At the r2SCAN level, V on Ge's site in zinc-blende GeSi in F-43m (ordered model, charge -1, 2 unpaired electrons) shows a V–Si interatomic distance (4 closest Si neighbours) of 2.43 angstrom and a V–Si stretching force constant for the 4 nearest Si neighbors of 8.0 eV/Å².